Within r²SCAN+rVV10, ferroelectric Pca21-phase Hf$_{0.5}$Zr$_{0.5}$O$_{2}$ with uncompensated V_O (3.12% of O sites) ((111) film, ε$_{xx}$ = ε$_{yy}$ = -2%, single SQS cell (Hf$_{16}$Zr$_{16}$O$_{62}$)) is found to have a mean Bader charge of Hf of 2.71 e, a mean Bader charge of Zr of 2.55 e and a mean Bader charge of O of -1.36 e. HfO$_{2}$, polar orthorhombic phase (Pca21) ((011) film, biaxial in-plane strain of -1%) was studied in r²SCAN+rVV10, where its mean Bader charge of Hf equals 2.73 e and its mean Bader charge of O equals -1.37 e. Within r²SCAN+rVV10, Hf$_{0.5}$Zr$_{0.5}$O$_{2}$ in the centrosymmetric, antipolar orthorhombic Pbca structure (ε$_{xx}$ = ε$_{yy}$ = +3% referred to the polar phase's (001) plane, this phase's own lowest-energy orientation, one SQS realization, Hf$_{16}$Zr$_{16}$O$_{64}$) is found to have a mean Bader charge of Hf of 2.73 e, a mean Bader charge of Zr of 2.69 e and a mean Bader charge of O of -1.36 e. Within r²SCAN+rVV10, non-polar orthorhombic (Pbcn) HfO2 with uncompensated vacancies on 1.56% of the O sites (sharing the in-plane lattice of the polar phase's (001) film at -2% biaxial strain, in the orientation where its own energy is lowest, Hf$_{32}$O$_{63}$ computational cell) is found to have a mean Bader charge of Hf of 2.70 e and a mean Bader charge of O of -1.37 e.